First-principles data

AlN with 16.7% cation-site In doping in the layered-hexagonal (h-BN-type) phase, layers held planar, epitaxial constraint: wurtzite-phase (0001), biaxial strain +1%, single quasirandom configuration, Al40In8N48 | HSE06 on r2SCAN+rVV10 geometries (remark: not checked against measurements) | highest filled level relative to the wurtzite film's (aligned at the anions): 1.07 eV | lowest empty level relative to the wurtzite film's (aligned at the anions): 0.62 eV
Al0.67Sc0.33N with 8.33% cation-site B doping in the layered-hexagonal (h-BN-type) phase, layers held planar, epitaxial constraint: wurtzite-phase (0001), biaxial strain -2%, single quasirandom configuration, Al28Sc16B4N48 | HSE06 on r2SCAN+rVV10 geometries (remark: not checked against measurements) | highest filled level relative to the wurtzite film's (aligned at the anions): 0.40 eV | lowest empty level relative to the wurtzite film's (aligned at the anions): -0.38 eV